orthorhombic hafnium(IV) oxide in Pca2₁, #29, substitutional C impurity at the O site (C_{O}), on the O site with 4 Hf neighbours at a mean 2.18 Å, net spin 1 μB at charge -1 and 0 μB at charge -2; DFT (r2SCAN); ΔQ in the one-dimensional configuration coordinate diagram (-1/-2) 2.97 amu^½ Å; largest atomic displacement between the -1 and -2 charge states 0.11 Å